Calculated properties

crystal, space group, case, functional, remark, result
MoSiZr, Pnma, -, MS-B86bl, -, electronic density of states near the Fermi level (within about 0.4 eV) 0.452 states/eV per atom
Nb2VAu2, I4/mmm, "Mn substituting for V, 1 in 5", DFT-HSE06, -, electronic density of states near the Fermi level (within about 0.4 eV) 0.486 states/eV per atom
BaCaCu2Si2, P-3m1, -, DFT-PBEsol, -, electronic density of states near the Fermi level (within about 0.4 eV) 0.606 states/eV per atom
FeIr4, C2/m, -, DFT-r2SCAN, -, electronic density of states near the Fermi level (within about 0.4 eV) 0.772 states/eV per atom; maximum spin magnetic moment on a single atom 3.205 μ_B
S4Sn3Te4Zr, P2/m, -, r2SCAN+D3(BJ), -, electronic density of states near the Fermi level (within about 0.4 eV) 0.236 states/eV per atom
Al4Co5Ge, P4/mmm, "Au replacing Co (site 2 of 3), 1-in-20 replacement", DFT-PBEsol, -, electronic density of states near the Fermi level (within about 0.4 eV) 0.535 states/eV per atom; near-E_F spin polarization 11.04 %; total magnetization of the cell 6.813 μ_B; maximum spin magnetic moment on a single atom 0.645 μ_B
Sc3InN2, P63/mmc, "P substituting for N, 25% P", OFR2, -, electronic density of states near the Fermi level (within about 0.4 eV) 0.342 states/eV per atom
NiRh7, Fm-3m, -, DFT-HSE06, -, electronic density of states near the Fermi level (within about 0.4 eV) 0.745 states/eV per atom; near-E_F spin polarization -10.34 %; maximum spin magnetic moment on a single atom 1.361 μ_B
GeMn4S8, R-3m, "neutral Ge self-interstitial, periodic cell with 26 atoms", DFT-HSE06, -, electronic density of states near the Fermi level (within about 0.4 eV) 0.239 states/eV per atom; near-E_F spin polarization 84.65 %; total magnetization of the cell 30.09 μ_B; maximum spin magnetic moment on a single atom 4.304 μ_B
Cu3Si, Pmmn, -, HSE12, -, electronic density of states near the Fermi level (within about 0.4 eV) 0.203 states/eV per atom
β-W, -, "substitutional Zr atom (12-fold site), 1-in-32 replacement", HISS, -, electronic density of states near the Fermi level (within about 0.4 eV) 0.342 states/eV per atom
CuGeNiSiSr2, Pmm2, -, DFT-PBEsol, doubtful: it relaxed to a cell whose proportions differ from the given one's by over 8%, electronic density of states near the Fermi level (within about 0.4 eV) 0.608 states/eV per atom; energy relative to the composition-weighted average of Sr2Ni2GeSi and Sr2Cu2GeSi in their P4mm forms 19.91 meV atom⁻¹
B2 VRu, Pm-3m, "Cu substituting for V, 1 in 16", DFT-r2SCAN, -, electronic density of states near the Fermi level (within about 0.4 eV) 1.224 states/eV per atom
PdAl, P213, "As substituting for Al, 1 in 16", DFT-PBEsol, -, electronic density of states near the Fermi level (within about 0.4 eV) 0.186 states/eV per atom
Pt2S2SeTe, Cm, "neutral Se-on-Te antisite defect (site 2 of 2), periodic cell with 36 atoms", DFT-HSE06, "doubtful: the average over energy may be far from the value at the Fermi level itself, and can even change the other way", electronic density of states near the Fermi level (within about 0.4 eV) 0.074 states/eV per atom
NiSi4Ta2Ti, Pmm2, "Mo replacing Ti, 1-in-4 replacement", DFT-HSE06, -, electronic density of states near the Fermi level (within about 0.4 eV) 0.392 states/eV per atom
Au2Ir6TaY7, I4/mmm, middle dopant–dopant configuration, DFT-r2SCAN, -, electronic density of states near the Fermi level (within about 0.4 eV) 0.558 states/eV per atom
BaGaPd, P6_3/mmc, "neutral interstitial O, periodic cell with 24 atoms", DFT-r2SCAN, -, electronic density of states near the Fermi level (within about 0.4 eV) 0.670 states/eV per atom
AgCu3P4Sr2, P-4m2, "neutral vacancy on the P sublattice (site 2 of 3), periodic cell with 30 atoms", DFT-r2SCAN, -, electronic density of states near the Fermi level (within about 0.4 eV) 0.334 states/eV per atom
Pt2Si, P31m, "Fe replacing Si (9-fold site), 1-in-9 replacement", DFT-PBEsol, -, electronic density of states near the Fermi level (within about 0.4 eV) 0.317 states/eV per atom; near-E_F spin polarization -1.68 %; total magnetization of the cell 4.355 μ_B; maximum spin magnetic moment on a single atom 3.195 μ_B
Mg3Pd2PtY3, P31m, "Sn replacing Mg, 1-in-9 replacement", DFT-HSE06, -, electronic density of states near the Fermi level (within about 0.4 eV) 0.551 states/eV per atom
Heusler Co2GaMn, -, "As replacing Mn, with 25% arsenic", DFT-r2SCAN, -, electronic density of states near the Fermi level (within about 0.4 eV) 0.605 states/eV per atom; near-E_F spin polarization -0.57 %; total magnetization of the cell 16.99 μ_B; maximum spin magnetic moment on a single atom 3.397 μ_B
Hf2Pd9Sn, P4/mmm, "Ag substituting for Pd (site 1 of 4), 1 in 18", DFT-r2SCAN, -, electronic density of states near the Fermi level (within about 0.4 eV) 0.257 states/eV per atom
Al2CoCu3Ti2, Pm, "Zn replacing Al (5-fold site), 1-in-8 replacement", DFT-HSE06, -, electronic density of states near the Fermi level (within about 0.4 eV) 0.427 states/eV per atom
La3Sb, Pm-3m, "neutral interstitial N, periodic cell with 32 atoms", DFT-PBEsol, -, electronic density of states near the Fermi level (within about 0.4 eV) 1.139 states/eV per atom
Au12InPd3, P4/mmm, "neutral vacancy on the Au sublattice (site 4 of 5), periodic cell with 32 atoms", DFT-PBEsol, -, electronic density of states near the Fermi level (within about 0.4 eV) 0.345 states/eV per atom
Al2LaY, P4/mmm, "Pb replacing Al, 1-in-16 replacement", DFT-PBEsol, -, electronic density of states near the Fermi level (within about 0.4 eV) 0.521 states/eV per atom
Ga2Al2PSb3, Cm, -, MS1, -, electronic density of states near the Fermi level (within about 0.4 eV) 0.046 states/eV per atom
Hf5In3, Cmmm, "neutral vacancy on the Hf sublattice (site 3 of 3), periodic cell with 32 atoms", DFT-HSE06, -, electronic density of states near the Fermi level (within about 0.4 eV) 0.631 states/eV per atom
AlO4W, Cmmm, "Ag replacing W, 1-in-4 replacement", DFT-r2SCAN, "doubtful: a missing or small moment may come from starting with too little spin, or none", electronic density of states near the Fermi level (within about 0.4 eV) 0.066 states/eV per atom
Co2PtNi8, C2/m, -, DFT-PBEsol, -, electronic density of states near the Fermi level (within about 0.4 eV) 1.294 states/eV per atom; near-E_F spin polarization -59.94 %; G_Hill 110.6 GPa; E_VRH 287.1 GPa; maximum spin magnetic moment on a single atom 1.778 μ_B; Poisson's ratio (Hill) 0.298
Hf5Te4, I4/m, "Mo replacing Hf (12-fold site), with 6.67% molybdenum", rev-vdW-DF2, -, electronic density of states near the Fermi level (within about 0.4 eV) 0.519 states/eV per atom